Relaxed structures from a DFT study of randomly placed F atoms on N sites in HfN (Fm-3m); 2.9 per 100 lattice sites, or 6% of the N sites

They can include metastable forms, forms that only their symmetry keeps from distorting, and reference structures, such as a clean host or a free molecule. Many lattices were held, and may come from another functional. Learned potentials proposed many of the starting structures, and made any amorphous part.

A periodic cell (6 F, 104 Hf and 98 N atoms), relaxed in PBEsol with the lattice free:
208
Lattice="6.7592 -9.0087 6.7587 -11.2731 -6.7629 -0.0008 4.5061 -6.759 -11.2677" pbc="T T T"
Hf -2.275 -11.252 -9.189
N -4.521 -15.776 -9.021
Hf -4.51 -13.507 -9
N -2.263 -13.498 -8.986
Hf -0.017 -13.491 -9
N -4.499 -11.274 -9.014
N -0.017 -11.256 -9.015
Hf 2.261 -11.262 -9.025
N -2.238 -9.022 -8.992
Hf -0.008 -9.021 -8.996
N 2.259 -9.021 -9.025
Hf 4.513 -9.025 -9.016
Hf 2.262 -6.782 -9.012
N 4.513 -6.779 -9.007
Hf 0.007 -15.767 -6.909
Hf 2.251 -4.508 -6.929
Hf -2.262 -18.009 -6.767
Hf -4.522 -15.77 -6.77
N -4.496 -13.513 -6.756
N -0.007 -13.506 -6.762
Hf 2.251 -13.541 -6.768
N 4.508 -13.512 -6.754
Hf 6.745 -13.517 -6.775
Hf -4.67 -11.275 -6.787
F -2.224 -11.268 -6.762
Hf 0.172 -11.276 -6.774
N 2.288 -11.259 -6.766
Hf 4.488 -11.256 -6.766
N 6.735 -11.261 -6.771
N 0.002 -9.035 -6.754
Hf 2.251 -8.99 -6.787
N 4.497 -9.017 -6.765
Hf -2.224 -8.848 -6.766
Hf 0.02 -6.761 -6.756
Hf 4.492 -6.767 -6.751
N 0.019 -18.007 -6.718
N -2.258 -15.813 -6.748
N 2.238 -15.801 -6.731
Hf -2.235 -13.703 -6.746
N -6.817 -11.274 -6.744
N -4.486 -9.057 -6.739
N 2.254 -6.737 -6.749
F 1.99 -17.827 -4.611
Hf 2.247 -20.425 -4.501
N -0.017 -20.345 -4.522
Hf -0.206 -18.231 -4.51
N -2.314 -18.033 -4.503
Hf 4.65 -18.027 -4.495
N 6.786 -18.019 -4.505
F 0.249 -16.08 -4.524
N -4.529 -15.776 -4.507
Hf -2.412 -15.755 -4.495
N 4.559 -15.753 -4.525
Hf 6.753 -15.756 -4.51
N 8.996 -15.794 -4.512
Hf 11.247 -15.771 -4.508
Hf 2.428 -15.609 -4.509
Hf -4.498 -13.51 -4.506
N -2.279 -13.491 -4.532
N 2.259 -13.466 -4.547
Hf 4.53 -13.505 -4.506
N 6.755 -13.518 -4.512
Hf 8.987 -13.548 -4.511
Hf -0.041 -13.374 -4.516
N -4.477 -11.254 -4.519
N 4.518 -11.261 -4.508
Hf 6.766 -11.279 -4.51
Hf -6.61 -11.248 -4.484
N -0.044 -11.246 -4.528
Hf 2.251 -11.249 -4.495
N -6.777 -9.016 -4.518
Hf -4.503 -8.992 -4.497
N -2.264 -9.031 -4.527
Hf -0.031 -9.019 -4.506
N 2.257 -9.04 -4.519
Hf 4.529 -9.014 -4.502
Hf 2.232 -6.93 -4.505
Hf -2.264 -6.767 -4.495
N -0.004 -6.755 -4.515
N -4.501 -6.736 -4.518
N 4.484 -6.732 -4.54
Hf -0.163 -4.504 -4.496
F 2.254 -4.517 -4.463
Hf -2.281 -11.258 -4.332
Hf 2.243 -13.546 -2.419
Hf 4.474 -6.744 -2.425
Hf 0.012 -20.283 -2.262
Hf -2.258 -18.006 -2.251
N 0.017 -18.004 -2.309
N -2.256 -15.778 -2.265
N 2.236 -15.803 -2.284
Hf 4.486 -15.773 -2.262
N 6.76 -15.773 -2.256
Hf -2.245 -13.543 -2.292
N 4.488 -13.504 -2.257
Hf 6.741 -13.513 -2.253
N 9.005 -13.527 -2.29
N -6.783 -11.275 -2.251
N 6.746 -11.26 -2.254
N -9.017 -9.031 -2.275
Hf -6.777 -9.028 -2.27
Hf -2.253 -8.992 -2.263
N -6.768 -6.757 -2.261
Hf -4.519 -6.767 -2.257
Hf 0.009 -6.745 -2.276
N 2.243 -6.735 -2.272
N 0.028 -4.507 -2.266
Hf 0.019 -2.275 -2.262
Hf -4.536 -15.768 -2.236
N -4.542 -13.518 -2.229
N 0.018 -13.505 -2.235
Hf -4.545 -11.269 -2.236
N -2.264 -11.26 -2.214
Hf 0.022 -11.272 -2.248
N 2.257 -11.289 -2.22
Hf 4.49 -11.254 -2.248
N -4.512 -9.012 -2.239
N -0.001 -9.01 -2.246
Hf 2.258 -8.993 -2.242
N 4.503 -8.985 -2.24
N -2.259 -6.751 -2.244
Hf -2.238 -4.505 -2.25
Hf 2.272 -18.046 -2.125
Hf 0.017 -15.75 -2.116
Hf 2.271 -4.511 -2.073
N -2.267 -18.048 0.019
Hf -0.028 -18.026 -0.009
Hf 2.249 -15.912 -0.012
Hf -2.265 -15.798 -0.025
N -4.531 -15.742 0.006
N 0.003 -15.74 0.025
N 4.514 -15.724 0.002
Hf -4.335 -13.508 -0.002
N -2.261 -13.517 -0.007
Hf -0.185 -13.504 -0.007
Hf 4.661 -13.516 -0.015
N 6.802 -13.517 0.008
F 2.125 -13.442 0.003
N -4.53 -11.273 0.007
N 0.015 -11.276 0.004
N 4.498 -11.317 -0.003
Hf 6.777 -11.259 0.008
Hf -2.268 -11.228 -0.001
Hf -6.76 -11.103 -0.01
Hf 2.247 -11.084 0.002
Hf 4.512 -9.178 0.002
Hf -9.04 -9.009 -0.01
N -6.765 -8.987 0.003
Hf -4.492 -9.01 0.006
N -2.253 -8.991 -0.004
Hf -0.017 -9.019 0
N 2.25 -8.964 0.01
N -9.017 -6.78 0.005
Hf -6.746 -6.774 -0.001
N -4.484 -6.768 0.002
Hf -2.242 -6.767 0.002
N -0.03 -6.763 -0.003
Hf 2.096 -6.772 -0.005
F 4.627 -6.781 0.045
N -6.759 -4.526 -0.041
Hf -4.502 -4.518 -0.007
N -2.255 -4.512 -0.003
Hf -0.008 -4.495 -0.001
N 2.261 -4.51 0.045
Hf -2.257 -2.255 0.005
N -0.022 -2.243 0.002
Hf -4.546 -15.771 2.248
Hf 0.019 -15.768 2.244
N -2.265 -15.746 2.244
N -4.545 -13.534 2.22
N 0.034 -13.515 2.243
N -6.773 -11.283 2.224
N -2.256 -11.273 2.21
N 2.253 -11.274 2.23
N -4.513 -9.003 2.222
N 0.01 -9.004 2.241
N 4.497 -8.979 2.24
N -2.256 -6.753 2.247
N 2.262 -6.762 2.242
Hf 2.263 -4.522 2.248
Hf -2.26 -17.855 2.258
Hf -2.256 -13.537 2.283
N 4.463 -13.516 2.252
Hf -4.537 -11.29 2.252
Hf 0.015 -11.268 2.26
Hf 4.503 -11.251 2.256
N 6.774 -11.273 2.257
Hf -6.777 -9.011 2.268
Hf -2.246 -9.002 2.257
Hf 2.264 -8.996 2.264
Hf 0.008 -6.743 2.264
N 0.007 -4.504 2.254
Hf 2.269 -13.521 2.414
Hf 4.491 -6.757 2.428
Hf -2.251 -11.26 4.335
N -4.509 -15.786 4.502
Hf -2.261 -15.78 4.506
Hf -4.502 -13.517 4.488
N -2.267 -13.51 4.539
Hf -0.031 -13.493 4.519
N 2.25 -13.521 4.535
N -0.015 -11.253 4.519
Hf 2.241 -11.258 4.492
N 4.508 -11.269 4.517
Hf -0.016 -9.023 4.49
N 2.252 -9.008 4.511
Hf 4.519 -9.031 4.499
N 4.495 -6.766 4.547

A periodic cell (6 F, 104 Hf and 98 N atoms), relaxed in PBEsol with the lattice free:
208
Lattice="-11.2506 0.0112 -6.7551 -4.5082 9.0175 9.0052 4.505 9.0404 -9.0298" pbc="T T T"
N -6.793 9.078 -13.544
Hf -4.649 9.059 -13.53
N -6.756 11.31 -11.358
Hf -4.48 6.775 -11.276
Hf -6.755 9.035 -11.288
N -4.48 9.05 -11.284
N -0.024 9.042 -11.291
Hf -4.487 11.306 -11.275
N -8.981 4.543 -11.249
N -6.751 6.772 -11.248
Hf -2.247 9.04 -11.086
Hf -9.024 11.317 -11.144
Hf -6.728 11.327 -9.224
F -6.743 4.551 -9.062
N -6.758 13.584 -9.074
Hf -9.169 4.535 -9.011
N -8.983 6.767 -9.011
N -4.515 6.772 -9.022
Hf -2.251 6.786 -9.01
Hf -6.746 6.945 -9.022
Hf -9.011 9.034 -9.019
Hf -4.518 9.045 -9.001
Hf 0.022 9.049 -9.011
N -6.759 9.096 -9
N -2.249 9.054 -8.975
N 2.259 9.064 -8.998
N -8.993 11.28 -8.991
N -4.496 11.299 -8.995
Hf -2.245 11.324 -9.036
Hf -8.997 13.425 -9.025
F -6.977 10.989 -7.079
Hf -6.81 13.844 -6.93
Hf -8.989 2.278 -6.76
N -6.745 2.29 -6.757
N -8.992 4.536 -6.775
N -4.49 4.532 -6.766
N -6.755 6.708 -6.765
N 2.247 6.748 -6.76
Hf -9.01 6.784 -6.771
Hf -4.505 6.781 -6.762
Hf -0.002 6.793 -6.755
Hf 2.253 8.872 -6.77
Hf -2.251 9.028 -6.767
N -8.994 9.057 -6.762
N -4.517 9.068 -6.752
N 0.023 9.059 -6.762
Hf -9.17 11.306 -6.758
N -2.275 11.307 -6.755
Hf -0.168 11.306 -6.765
F 2.217 11.284 -6.844
N -9.001 13.549 -6.785
Hf -11.237 13.578 -6.762
N -4.435 13.607 -6.834
Hf -2.219 13.586 -6.787
N -11.243 15.826 -6.795
N -6.768 15.931 -6.802
Hf -2.245 4.537 -6.735
N -2.25 6.777 -6.748
Hf -6.747 8.85 -6.742
Hf -4.358 11.331 -6.74
Hf -6.741 4.53 -6.61
Hf -8.995 15.821 -6.597
F -6.118 12.4 -5.679
Hf -11.094 2.287 -4.506
N -8.955 2.263 -4.496
N -4.522 2.251 -4.492
Hf -6.75 2.412 -4.503
N -11.278 4.524 -4.513
Hf -9.025 4.519 -4.518
Hf -4.484 4.508 -4.511
N -2.233 4.537 -4.503
Hf 0.011 4.531 -4.522
N -6.756 4.557 -4.474
Hf -11.238 6.782 -4.507
N -8.998 6.779 -4.517
Hf -6.749 6.783 -4.494
N -4.492 6.769 -4.497
Hf -2.251 6.785 -4.495
N -0.013 6.783 -4.51
Hf 2.239 6.784 -4.495
N -11.256 9.031 -4.506
Hf -9.002 9.045 -4.511
N -6.765 9 -4.474
Hf -4.508 9.035 -4.503
N -2.255 9.037 -4.512
Hf 0.009 9.035 -4.515
N 2.25 9.058 -4.536
N -4.441 11.246 -4.458
Hf -11.247 11.287 -4.495
N -8.983 11.291 -4.528
Hf -2.226 11.294 -4.473
N 0.006 11.298 -4.536
Hf -4.518 13.546 -4.527
N -11.257 13.558 -4.545
Hf -9.01 13.55 -4.511
N -2.28 13.56 -4.515
Hf 0.022 13.565 -4.517
Hf -6.748 15.678 -4.501
Hf -11.256 15.827 -4.515
N -8.999 15.834 -4.478
N -4.497 15.834 -4.511
Hf -6.774 11.131 -4.246
Hf -11.26 13.557 -2.433
N -6.755 2.236 -2.268
N -2.255 2.276 -2.286
Hf 0.005 2.261 -2.255
Hf -11.274 4.541 -2.268
N -9.002 4.532 -2.262
Hf -2.248 4.54 -2.254
N -0.038 4.525 -2.264
N -11.258 6.8 -2.273
Hf -9.001 6.778 -2.274
Hf 0.004 6.793 -2.266
Hf -2.255 9.028 -2.259
Hf -11.271 9.054 -2.258
N -0.016 9.051 -2.252
Hf -13.499 11.31 -2.273
Hf -9.014 11.303 -2.255
Hf -0.023 11.305 -2.287
Hf -2.264 13.54 -2.265
N 0 13.569 -2.258
N -6.742 15.833 -2.259
Hf -4.511 15.795 -2.283
N -2.298 15.794 -2.271
Hf -0.177 15.802 -2.279
Hf -4.52 2.258 -2.249
Hf -6.733 4.512 -2.243
N -4.484 4.525 -2.249
N -6.752 6.753 -2.245
Hf -4.502 6.773 -2.246
N -2.252 6.79 -2.248
N -9.004 9.026 -2.242
Hf -6.738 8.988 -2.205
N -4.488 9.023 -2.238
N -11.256 11.324 -2.231
N -6.761 11.254 -2.166
Hf -4.502 11.291 -2.243
N -2.27 11.28 -2.237
N -9.038 13.54 -2.219
N -4.484 13.538 -2.246
Hf -6.746 13.561 -2.228
Hf -2.262 2.261 -0.176
Hf -11.089 6.808 -0.051
N -4.487 2.263 0.024
N -0.022 2.27 0.018
Hf -9.02 4.513 -0.004
N -6.755 4.531 0
Hf -4.483 4.513 0.009
N -2.248 4.498 0.01
Hf -0.009 4.526 -0.001
N -8.963 6.792 -0.007
Hf -6.756 6.773 0.001
N -4.515 6.779 0
Hf -2.255 6.772 -0.003
N -0.005 6.779 -0.01
F -13.592 6.927 -0.013
N -11.272 9.012 -0.033
N -6.741 9.026 0.016
Hf -4.497 9.037 0.012
N -2.259 9.033 -0.005
Hf -0.011 9.019 0
Hf -8.99 9.067 0.015
Hf -13.529 9.232 0.004
Hf -11.247 11.162 0.001
N -9.019 11.324 0.005
Hf -6.754 11.283 0.005
N -4.491 11.288 0.009
Hf -2.241 11.289 0.002
N -0.043 11.293 -0.01
N -13.49 11.368 -0.019
N -6.727 13.542 0.02
Hf -4.521 13.545 -0.004
N -2.265 13.549 -0.012
Hf -8.839 13.551 0.007
N -4.51 15.8 -0.01
Hf -2.262 15.808 -0.017
Hf -11.275 9.052 2.103
Hf -2.263 4.671 2.243
N -2.246 6.813 2.219
N -13.517 9.024 2.241
N -2.255 11.295 2.238
N -4.52 13.549 2.239
Hf -2.279 13.551 2.25
N -4.482 4.502 2.257
Hf -9.018 6.785 2.284
N -6.767 6.79 2.252
Hf -4.511 6.769 2.259
N -9.008 9.039 2.268
Hf -6.749 9.035 2.251
N -4.51 9.035 2.253
Hf -2.263 9.041 2.251
Hf -9.02 11.297 2.268
N -6.757 11.296 2.262
Hf -4.503 11.29 2.256
Hf -2.258 6.768 4.356
N -2.258 4.518 4.492
Hf -6.761 6.764 4.506
N -4.497 6.779 4.52
Hf -8.853 9.037 4.5
N -6.73 9.029 4.504
Hf -4.514 9.033 4.503
N -2.273 9.016 4.519
Hf -6.77 11.295 4.517
N -4.508 11.296 4.497
F -11.251 9.048 4.601
N -4.506 9.002 6.746
Hf -6.771 9.026 6.772
Hf -4.511 9.023 8.991

A periodic cell (6 F, 104 Hf and 98 N atoms), relaxed in PBEsol with the lattice free:
208
Lattice="-0.001 -9.018 9.027 -4.5004 9.0201 9.0298 -13.5073 -2.2575 -2.2581" pbc="T T T"
Hf -13.491 -2.245 -2.246
Hf -11.239 -2.257 0.001
N -9.02 -2.272 -0.022
N -13.496 -2.249 0.001
N -6.769 -0.059 -0.014
Hf -13.497 -0.013 -0.009
N -11.255 -0.016 -0.006
Hf -9.021 -0.018 -0.016
N -2.241 -0.01 0.045
Hf -4.495 -2.25 2.037
N -9.021 -4.522 2.239
N -11.262 -2.26 2.25
Hf -9.012 -2.27 2.22
N -6.733 -2.272 2.25
N -9.028 -0.021 2.237
N -4.509 -0.039 2.244
N -6.768 2.221 2.228
N -13.488 -4.522 2.281
Hf -11.268 -4.517 2.265
Hf -13.515 -2.259 2.252
N -2.275 -2.241 2.283
Hf -0.01 -2.229 2.264
N -13.455 0.007 2.255
Hf -11.274 -0.008 2.26
Hf -6.749 -0.02 2.269
Hf -2.273 0.003 2.263
N -11.254 2.243 2.254
N -2.265 2.255 2.283
F -4.725 -2.319 4.219
N -6.745 -4.489 4.442
Hf -11.096 -6.777 4.512
N -8.981 -6.783 4.499
F -13.55 -6.702 4.546
Hf -4.495 -4.663 4.504
N -11.285 -4.531 4.508
Hf -9.026 -4.527 4.502
N -2.225 -4.44 4.514
Hf -13.508 -4.33 4.529
Hf -11.234 -2.254 4.504
N -9.062 -2.267 4.504
N -13.493 -2.214 4.53
Hf -6.955 -2.245 4.501
Hf -13.511 -0.009 4.533
N -11.253 -0.002 4.513
Hf -9.01 -0.021 4.493
N -6.76 -0.038 4.499
Hf -4.5 -0.027 4.511
N -2.26 0.029 4.511
Hf -15.751 2.246 4.52
Hf -11.248 2.242 4.514
N -9.029 2.235 4.503
Hf -6.896 2.202 4.501
N -13.491 2.251 4.505
Hf -2.059 2.25 4.519
N -15.742 4.514 4.526
Hf -13.503 4.504 4.512
N -11.258 4.491 4.515
N -2.26 4.478 4.536
Hf -2.117 -2.239 4.556
N -6.738 4.396 4.579
F -4.327 2.29 4.711
Hf -6.736 -4.508 6.563
N -11.28 -6.767 6.75
Hf -2.443 -4.494 6.744
N -6.747 -2.271 6.741
Hf -6.738 -0.012 6.735
N -6.738 2.23 6.737
N -13.502 -9.004 6.757
Hf -11.271 -9.007 6.752
N -9.009 -9.032 6.761
Hf -9.016 -6.768 6.777
N -6.766 -6.766 6.776
Hf -4.499 -6.773 6.775
N -2.232 -6.756 6.766
N -13.506 -4.517 6.769
Hf -11.262 -4.526 6.75
N -8.98 -4.524 6.788
N -4.571 -4.504 6.795
Hf -13.515 -2.258 6.79
N -11.27 -2.259 6.766
Hf -9.005 -2.272 6.782
N -2.219 -2.265 6.8
N -15.747 -2.24 6.774
Hf -15.721 0.018 6.772
N -13.494 0 6.787
Hf -11.267 -0.001 6.759
N -9.019 -0.007 6.756
N -4.498 0.041 6.785
Hf -2.275 0.01 6.76
N -11.252 2.245 6.766
Hf -9.006 2.247 6.776
N -15.755 2.259 6.776
Hf -13.503 2.266 6.768
N -2.282 2.26 6.758
Hf -15.741 4.499 6.769
N -13.505 4.509 6.762
Hf -11.266 4.491 6.759
N -9.012 4.486 6.767
Hf -6.732 4.461 6.802
N -4.475 4.495 6.787
Hf -9.013 6.743 6.78
N -15.746 6.761 6.781
Hf -13.507 6.753 6.761
N -6.749 6.75 6.836
Hf -4.487 6.777 6.792
Hf -13.511 -6.763 6.943
Hf -4.494 -2.235 6.899
Hf -4.503 2.257 6.966
F -6.81 -4.65 8.869
Hf -6.773 -2.132 8.936
N -6.753 0.053 8.944
Hf -4.507 -9.023 9.011
Hf -6.775 -6.959 9.015
Hf -11.24 -6.785 9.017
N -8.985 -6.757 9.017
N -4.528 -6.753 9.008
Hf -2.23 -6.752 9.026
Hf -13.493 -4.497 9.033
N -11.289 -4.516 9.026
Hf -9.165 -4.501 9.033
N -2.219 -4.498 9.022
N -13.496 -2.25 9.029
Hf -11.229 -2.253 9.023
N -9.001 -2.265 9.005
Hf -15.767 -2.239 9.03
N -4.501 -2.245 9.021
Hf -2.239 -2.247 9.023
N -15.738 0.006 9.032
Hf -13.505 -0.009 9.033
N -11.263 0 9.009
Hf -9.013 -0.016 9.035
N -13.492 2.241 9.014
N -9.032 2.247 9.013
Hf -15.732 2.253 9.035
Hf -11.263 2.252 9.01
Hf -6.772 2.302 8.985
N -15.757 4.51 9.025
Hf -13.503 4.498 9.017
N -11.251 4.501 9.016
Hf -9.011 4.489 9.009
N -6.755 4.525 9.041
Hf -11.294 6.755 9.001
N -9.013 6.751 8.968
Hf -6.73 6.751 9.035
N -4.478 6.783 9.047
N -13.512 -6.768 9.062
Hf -4.373 -4.491 9.063
Hf -4.486 -0.01 9.05
N -4.479 2.269 9.072
Hf -4.492 4.535 9.059
Hf -4.534 -6.791 11.133
Hf -6.755 0.23 11.055
Hf -8.99 -6.776 11.257
Hf -13.504 -6.742 11.273
N -8.99 -4.552 11.268
N -4.495 -4.557 11.307
Hf -15.749 -4.531 11.299
N -13.498 -4.502 11.289
Hf -11.243 -4.52 11.294
Hf -2.285 -4.523 11.314
N -15.712 -2.257 11.287
Hf -13.514 -2.261 11.28
N -11.243 -2.271 11.27
Hf -9.033 -2.299 11.255
Hf -4.467 -2.272 11.265
N -2.257 -2.251 11.284
Hf -15.764 0.026 11.299
N -13.498 -0.009 11.275
Hf -11.225 -0.009 11.269
N -8.96 -0.01 11.291
N -4.542 0 11.313
Hf -13.512 2.244 11.265
N -11.256 2.244 11.263
N -15.756 2.265 11.296
Hf -9.005 2.262 11.262
N -6.745 2.329 11.274
Hf -4.48 2.268 11.29
Hf -11.259 4.501 11.278
N -9.022 4.537 11.279
Hf -6.78 4.535 11.288
N -4.496 4.536 11.271
Hf -6.724 -4.621 11.437
F -6.756 -1.592 11.944
Hf -4.482 4.507 13.391
Hf -9.004 -4.5 13.524
Hf -4.498 -4.34 13.535
N -13.49 -2.272 13.538
Hf -11.233 -2.275 13.532
N -8.971 -2.23 13.538
N -4.529 -2.193 13.542
N -15.746 0.012 13.545
Hf -13.493 -0.02 13.532
N -11.277 -0.016 13.523
Hf -9.152 0 13.518
Hf -4.323 -0.002 13.538
Hf -11.276 2.245 13.527
N -8.994 2.205 13.535
N -4.512 2.239 13.545
Hf -15.753 -2.241 13.55
F -6.744 0.091 13.646
Hf -6.727 2.445 13.57
Hf -6.767 -2.488 13.764
N -11.261 -2.272 15.779
Hf -11.249 -0.02 15.773
N -8.989 -0.017 15.765
N -4.522 -0.025 15.794
Hf -4.501 2.097 15.79
Hf -6.761 0.015 15.98
